Calculated properties

| compound | symmetry | case | method | calculated smallest direct gap [eV] |
|---|---|---|---|---|
| Al1 In2 Sb3 | P3m1, no. 156 | - | HISS | 1.112 |
| Se6 Sn2 Zr1 | C2/m, no. 12 | - | HSE06+D3(BJ) | 1.033 |
| Al4 As1 In1 P4 | R3m, no. 160 | -1% axial strain in the [1-100] direction | r²SCAN | 2.453 |
| CdAl4As4S | R3m | - | HSE06 | 2.422 |
| Al1 Ga1 N2 | P4/mmm, no. 123 | +2% isotropic strain within the (100) plane | PBEsol+SOC | 1.838 |
| B2 C2 Mg1 | Pnnm, no. 58 | - | HSE06 | 2.624 |
| Ga3AlP2Sb2 | Cmm2 | +3% uniaxial strain along [001] | r2SCAN+rVV10 | 0.533 |
| N1 O1 P1 | P-4, no. 81 | - | HSE06 | 6.140 |